Simulation summary

formula, functional, remark, surface stress change [N/m]
F on strained Si(111) (ε = −2%), VASP (PBE), counted from the hydrogen-terminated face, -0.420